At the SevenNet-0 (machine-learned potential) level, Ga3AlP2Sb2 (#35) (uniaxial strain ∥ [001]: +1.5%) shows an energy relative to the unstrained cell of 0.906 meV/atom and a uniaxial stress, positive in tension of 0.787 GPa.